| crystal | space group | theory | remark | formation energy from the elements [eV per atom] |
|---|---|---|---|---|
| TiCoPtAl | P4222 | DFT (LDA) | doubtful: it includes the strain energy of another functional's geometry | -0.72 |
| Na2H4InO4Br | No. 129 | DFT (PBEsol) | - | -1.38 |